Compound & Functional & Remark & Energy change on adsorbing an isolated atom on the surface (negative if bound) [eV] \\
\hline
single indium adatom on the silicon (100)-(2×1) surface with one hydrogen atom bonded to every dimer atom & DFT-PBEsol & the same calculation in r2SCAN+rVV10 missed its lab check on metal adatoms & -1.447 \\